DFT results

r2SCAN+rVV10 run on monoclinic gallium aluminum telluride Ga2AlTe3 [C2/m, monoclinic], at a temperature of 600 K finished: cutoff frequency for 50% of the phonon heat transport = 35 cm^-1, cutoff frequency for 90% of the phonon heat transport = 77 cm^-1
DFT-r2SCAN run on Nd3NbO7 [Pnma], at 600 K finished: cutoff frequency for 50% of the phonon heat transport = 57 cm^-1, cutoff frequency for 90% of the phonon heat transport = 316 cm^-1
DFT-r2SCAN run on trigonal magnesium beryllium phosphide MgBe2P2 [P-3m1, trigonal], at a temperature of 600 K finished: cutoff frequency for 50% of the phonon heat transport = 142 cm^-1, cutoff frequency for 90% of the phonon heat transport = 282 cm^-1
DFT-r2SCAN run on CaMg2Se3 [Immm], at 300 K finished: cutoff frequency for 50% of the phonon heat transport = 62 cm^-1, cutoff frequency for 90% of the phonon heat transport = 154 cm^-1
r2SCAN+U run on calcite-type vanadium borate [R-3c, rhombohedral], at a temperature of 300 K finished: cutoff frequency for 50% of the phonon heat transport = 152 cm^-1, cutoff frequency for 90% of the phonon heat transport = 287 cm^-1
r2SCAN+rVV10 run on orthorhombic In3PS3 [Pmn21, orthorhombic], at a temperature of 600 K finished: cutoff frequency for 50% of the phonon heat transport = 42 cm^-1, cutoff frequency for 90% of the phonon heat transport = 96 cm^-1
DFT-r2SCAN run on NaScGe2O6 [C2/c], at 600 K finished: cutoff frequency for 50% of the phonon heat transport = 67 cm^-1, cutoff frequency for 90% of the phonon heat transport = 380 cm^-1
r2SCAN+U run on orthorhombic magnesium manganese oxide Mg2MnO4 [Cmmm, orthorhombic], at a temperature of 300 K finished: cutoff frequency for 50% of the phonon heat transport = 144 cm^-1, cutoff frequency for 90% of the phonon heat transport = 338 cm^-1
r2SCAN+U run on BiFe2ScO6 [R3], at 300 K finished: cutoff frequency for 50% of the phonon heat transport = 45 cm^-1, cutoff frequency for 90% of the phonon heat transport = 204 cm^-1
DFT-r2SCAN run on trigonal bismuth platinum aluminum oxide BiPtAlO6 [P-31c, trigonal], at a temperature of 600 K finished: cutoff frequency for 50% of the phonon heat transport = 73 cm^-1, cutoff frequency for 90% of the phonon heat transport = 140 cm^-1
r2SCAN+rVV10 run on alpha-thorium tetrachloride, at a temperature of 600 K finished: cutoff frequency for 50% of the phonon heat transport = 29 cm^-1, cutoff frequency for 90% of the phonon heat transport = 82 cm^-1
DFT-r2SCAN run on alpha-lead dioxide, at a temperature of 600 K finished: cutoff frequency for 50% of the phonon heat transport = 52 cm^-1, cutoff frequency for 90% of the phonon heat transport = 208 cm^-1
r2SCAN+rVV10 run on orthorhombic barium strontium arsenide BaSr2As4 [Fdd2, orthorhombic], at a temperature of 600 K finished: cutoff frequency for 50% of the phonon heat transport = 32 cm^-1, cutoff frequency for 90% of the phonon heat transport = 76 cm^-1
DFT-r2SCAN run on orthorhombic manganese boride Mn3B4 [Immm, orthorhombic], at a temperature of 600 K finished: cutoff frequency for 50% of the phonon heat transport = 131 cm^-1, cutoff frequency for 90% of the phonon heat transport = 211 cm^-1
DFT-r2SCAN run on Li4Al3Ge3O12I [P-43n], at 300 K finished: cutoff frequency for 50% of the phonon heat transport = 36 cm^-1, cutoff frequency for 90% of the phonon heat transport = 121 cm^-1
DFT-r2SCAN run on chalcopyrite AlGaP2, at a temperature of 600 K finished: cutoff frequency for 50% of the phonon heat transport = 50 cm^-1, cutoff frequency for 90% of the phonon heat transport = 140 cm^-1